With r2SCAN, we obtain for orthorhombic Pd4GeSb(011) (space group Pnma, #62) a γ_surf of 1.0 J/m^2. With r2SCAN, we obtain for cubic NbOs(221) (space group Pm-3m, #221) a γ_surf of 2.2 J/m^2. Calculations on orthorhombic MgCoSi2(010) (space group Cmcm, #63) (nonmagnetic calculation) with r2SCAN yield a γ_surf of 1.3 J/m^2. With r2SCAN, we obtain for cubic Nb11W5(221) (space group Pm-3m, #221) a γ_surf of 2.8 J/m^2. Calculations on orthorhombic MnCoSi(112) with r2SCAN yield a γ_surf of 2.1 J/m^2. With r2SCAN, we obtain for orthorhombic Sr2NbO4(001) (space group Cmce, #64) a γ_surf of 1.0 J/m^2. With r2SCAN, we obtain for the (001) surface of MgTi2Rh3 (space group P4/mmm) a γ_surf of 1.6 J/m^2. With r2SCAN, we obtain for the (001) surface of SrLa2O4 (space group Pnma) a γ_surf of 0.7 J/m^2. Calculations on orthorhombic Th5AsS4(105) (space group Immm, #71) with r2SCAN yield a γ_surf of 0.9 J/m^2. Calculations on orthorhombic AgIn(211) (space group Pnma, #62) with RPBE (remark: perhaps lowered by a distortion) yield a γ_surf of 0.3 J/m^2. Calculations on tetragonal Cu2MgGeSe4(112) (space group I-4, #82) with r2SCAN (remark: may be polar) yield a γ_surf of 0.5 J/m^2. With r2SCAN, we obtain for monoclinic Ti2MoC2(20-1) (space group C2/m, #12) a γ_surf of 1.8 J/m^2. With r2SCAN, we obtain for cubic Ag5Cd8(110) (space group I-43m, #217) a γ_surf of 0.8 J/m^2. With r2SCAN, we obtain for monoclinic Li3V6O16(001) (space group Pm, #6) a γ_surf of 0.5 J/m^2. With r2SCAN, we obtain for cubic Mg8Se7S(110) (space group F-43m, #216) a γ_surf of 0.6 J/m^2. Calculations on monoclinic LaBiO4(11-2) (space group P21/c, #14) with r2SCAN+rVV10 yield a γ_surf of 0.8 J/m^2. Calculations on orthorhombic rubidium cadmium tribromide(011) (space group Pnma, #62) with r2SCAN yield a γ_surf of 0.2 J/m^2. With r2SCAN, we obtain for the (10-14) surface of ScHfN2 (space group R-3m) a γ_surf of 1.6 J/m^2. Calculations on the (201) surface of Ba15ZnO4F24 (space group Cm) with r2SCAN yield a γ_surf of 0.4 J/m^2. With r2SCAN+rVV10, we obtain for orthorhombic Y3GaO(110) (space group Cmcm, #63) a γ_surf of 1.3 J/m^2. With r2SCAN, we obtain for the (103) surface of Ta2Mo (space group I4/mmm) a γ_surf of 2.8 J/m^2. Calculations on tetragonal LiGd4Pd2Sb(103) (space group I4/mcm, #140) with r2SCAN yield a γ_surf of 1.0 J/m^2. With PBEsol, we obtain for monoclinic InHf6N3(30-1) (space group P21/m, #11) a γ_surf of 1.6 J/m^2. Calculations on tetragonal LuAgSb2(112) (space group P4/nmm, #129) with r2SCAN yield a γ_surf of 0.7 J/m^2. Calculations on the (20-21) surface of SrAl2Si2 (space group P-3m1) with r2SCAN yield a γ_surf of 0.8 J/m^2. With r2SCAN+rVV10, we obtain for the (10-11) surface of Ta2N (space group P-31m) a γ_surf of 3.3 J/m^2. With r2SCAN, we obtain for monoclinic Zn16SnSi16Sb31(201) (space group C2, #5) a γ_surf of 0.7 J/m^2. With r2SCAN+U+rVV10, we obtain for tetragonal ZnAu2O4(001) (space group I41/amd, #141) a γ_surf of 0.7 J/m^2. With r2SCAN, we obtain for the (010) surface of ScTa3C4 (space group Cmmm) a γ_surf of 1.7 J/m^2. With r2SCAN, we obtain for cubic Ag7Cd(111) (space group Fm-3m, #225) a γ_surf of 0.9 J/m^2. With r2SCAN, we obtain for tetragonal DyBi2O4Cl(001) (space group P4/mmm, #123) (remark: may be polar) a γ_surf of 1.1 J/m^2. With r2SCAN+rVV10, we obtain for rhombohedral Pt2CuSn4(10-11) (space group R-3m, #166) a γ_surf of 1.0 J/m^2.